DFT results

| formula | symmetry | case | functional | calculated band gap [eV] |
|---|---|---|---|---|
| K4Ca2Cd2Bi3Sb | Fmm2 | - | HISS | 1.0 |
| hexagonal C2GeSi | P-6m2, hexagonal | at a pressure of 3 GPa | LDA | 1.3 |
| In4N3Sb | R3m | - | TASK | 0.0 |
| tetragonal HfMo3N4 | I4/mmm, tetragonal | lattice parameters set to HfTi3N4 values | HSE06 | 0.0 |
| rhombohedral potassium metaniobate | - | - | DD-PBE0 | 3.9 |
| Y2ZrScP2 | Immm | -0.8% biaxial strain in the (001) plane | PBEsol | 0.0 |
| cubic Au2GaMn | Fm-3m, cubic | under uniaxial strain of +2.4% in the [110] direction | r2SCAN | 0.0 |
| monoclinic BrCs6H4I | C2/m, monoclinic | - | r2SCAN+rVV10 | 3.0 |